Computed values

GaAl2PAs2 in I-4m2, +2% biaxial strain in the (001) plane by r2SCAN -> E(ε) − E(0) 6.730 meV/atom, mean in-plane normal stress in the tension-positive convention 2.420 GPa
SnGeO4 in Cmmm, +1.5% shear strain between [100] and [001] by rigid-ion Morse (force field) -> frequency of the lowest Γ-point optical mode (negative values denote imaginary frequencies) 166.3 1/cm
CuLi2Sb in Fm-3m, on the lattice of NaLi2Sb by PBE+D4 -> frequency of the lowest Γ-point optical mode (negative values denote imaginary frequencies) -54.75 1/cm
Cd2PtZn in P4/mmm, -3.6% biaxial strain in the (001) plane, other dimensions held by PBE -> DOS within ~0.2 eV of EF 0.327 states/eV per atom, ⟨vF⟩ 9.836 10⁵ m/s